DFT results

Sc-Zr-Zn compound ScZrZn2 (space group #225) by PBEsol -> C44 76.13 GPa, VRH Poisson's ratio 0.300, longitudinal sound speed in the polycrystalline material 5.092 km s⁻¹, aggregate shear-wave velocity VS 2.720 km s⁻¹, ΘD (elastic) 346.1 K
Zr-W-Cr compound Zr2WCr3 (space group #166) by TM -> E_form 0.0 eV/atom
Fe-Pt-Ni compound Fe4Pt3Ni (space group #123), (110) face, film thickness 3.8 Å by EAM (force field) -> surface energy per unit area 2.5 J/m^2
ordered Zn2MgIn0.25Ga0.75 (space group #2) by LDA -> near-Fermi-level density of states (DOS, window half-width ≈ 0.4 eV) 0.325 states/eV per atom
Mo3Al2C (space group P4132), Zr substituting for Mo, 1 in 12 by r2SCAN -> ΔE_sub -1.0 eV
Mg2OS (space group #59), neutral hydrogen in an interstitial position (H_i), 32 atoms per supercell, pure elements as reference by HSE06 (remark: doubtful: it includes the strain energy of another functional's geometry) -> formation energy E_f 3.9 eV
ordered Hg0.5Zn0.5S (space group #26), (010) face, film thickness 6.9 Å by HSEsol -> VBM depth below vacuum 6.3 eV
Hf-Ru-Al compound Hf2RuAl3 (space group #194), (10-10) face, film thickness 9.0 Å by BEEF-vdW -> work function 4.0 eV
scandium silver carbide (Sc2Ag2C) (space group #166), (10-11) face, film thickness 11.2 Å by LDA -> near-Fermi-level density of states (DOS, window half-width ≈ 0.2 eV) 0.615 states/eV per atom
Si3GeSn2 (space group #156), lead at the silicon position (PbSi) (site 5 of 6), substituted fraction x = 1/18 by LDA -> near-Fermi-level density of states (DOS, window half-width ≈ 0.4 eV) 0.192 states/eV per atom
θ-Al2O3 (space group C2/m), Ag substituting for Al (6-fold site), 1 in 12 by r2SCAN -> unit cell dimension a 11.93 angstrom, cell parameter along the b axis 2.954 angstrom, lattice constant c 5.666 angstrom, mean dopant-site bond length (CN = 6) 2.138 angstrom, volumetric strain based on volume per atom 3.632 %
USi3 (space group Pm-3m), Gd substituting for U, 1 in 8 by SevenNet-0 (machine-learned potential) -> ΔE_sub 0.6 eV
ordered GaP0.4Sb0.6 (space group #44), (100) face, film thickness 8.3 Å by PBEsol -> VBM depth below vacuum 4.9 eV
Ca4Ru4BC3 (space group #107) by r2SCAN -> density ρ 4.386 g/cm3, average nearest-neighbor distance ⟨dNN⟩ 2.397 angstrom, unit cell dimension a 5.343 angstrom, lattice constant c 16.22 angstrom, average distance between B and its 4 nearest neighbours 2.116 angstrom, average distance between C and its 4 nearest neighbours 2.063 angstrom
potassium gadolinium telluride (KGdTe2) (space group #166) by TASK -> total magnetic moment per atom 1.8 μB/atom
lithium copper titanium sulfide (Li2Cu2TiS4) (space group #121) by PBEsol -> min. optical phonon freq. at Γ (imag. as negative) 86.91 cm-1
silver tin selenide (Ag2SnSe3) (space group #36), (010) face, film thickness 11.0 Å by PBEsol -> calculated bandgap 0.5 eV; vs lab value: bulk Ag2SnSe3 (phase not stated): band gap = 0.81 eV (293 K, photoelectric measurements)
strontium palladium zinc germanide (SrPdZnGe2) (space group #119) by MS-PBEl -> near-Fermi-level density of states (DOS, window half-width ≈ 0.4 eV) 0.331 states/eV per atom
Ta4Al2CN (space group #164) by HSE12+SOC -> near-Fermi-level density of states (DOS, window half-width ≈ 0.4 eV) 0.229 states/eV per atom
Sc6Ru5Ge (space group Immm), (001) surface, 20.2 Å film by HSE06 (remark: doubtful: it includes the strain energy of another functional's geometry) -> surface energy per unit area 2.4 J/m^2
Zr-Mn-Pt compound ZrMnPt2, (100) thin film, about 8 Å thick, with cobalt in place of the outermost manganese by PBEsol+DMFT -> long-time d-shell moment in the paramagnet (maximum over sites) 3.730 μ_B, largest equal-time local magnetic moment of any d shell 3.861 μ_B
Sr2Fe2OS2F2 (space group I4/mmm), neutral O vacancy, 36-atom cell by HSE06 (remark: doubtful) -> net spin magnetic moment per cell 29.99 μ_B
niobium sulfide (Nb3S4) (space group #176), molybdenum at the niobium position (MoNb), substituted fraction x = 1/12 by HSE06 -> ΔE_sub 0.9 eV
SnGe4SSe4 (space group R3m), Pb substituting for Sn, 1 in 4 by PBEsol -> unit cell dimension a 3.944 angstrom, lattice constant c 49.86 angstrom, mean dopant-site bond length (CN = 3) 2.810 angstrom, volumetric strain based on volume per atom 0.417 %
La-Sc-Co-Pt compound La6Sc3CoPt5 (space group #65), closely spaced dopants by PET-MAD-S 1.6 (machine-learned potential) -> pair interaction energy (negative = attractive) 0.010 eV
barium ruthenium oxide (Ba4Ru3O10) (space group #64), iron at the ruthenium position (FeRu) (site 1 of 2), substituted fraction x = 1/6 by r2SCAN -> unit cell dimension a 5.799 angstrom, cell parameter along the b axis 13.21 angstrom, lattice constant c 13.05 angstrom, mean dopant-site bond length (CN = 6) 1.928 angstrom, volumetric strain based on volume per atom -0.534 %
Mn-Fe-Co compound Mn5FeCo6 (space group #65) by PBEsol -> min. optical phonon freq. at Γ (imag. as negative) 152.1 cm-1
Ta-Mo compound TaMo3 (space group #129), titanium at the tantalum position (TiTa), substituted fraction x = 1/8 by PBEsol -> ΔE_sub -0.2 eV
K3NbO2S2 (space group #42), (110) face, film thickness 6.9 Å by HSE06 -> calculated lowest direct bandgap 3.919 eV
M-YTaO4 (space group C2/c), Ru substituting for Ta, 1 in 4 by LDA (remark: doubtful: it includes the strain energy of another functional's geometry) -> ΔE_sub 8.2 eV
V6W5Mo (space group Immm), (001) surface, 12.9 Å film by r2SCAN+SOC (remark: doubtful: it includes the strain energy of another functional's geometry) -> surface energy per unit area 3.1 J/m^2
Ag-Sn compound Ag3Sn (space group #194) by LDA (remark: doubtful: it includes the strain energy of another functional's geometry) -> E_form 0.0 eV/atom; vs lab value: Ag3Sn (ε, Pmmn): formation enthalpy = -16.7 kJ/mol (298 K, nominal composition Ag0.744Sn0.256, tin solution calorimetry)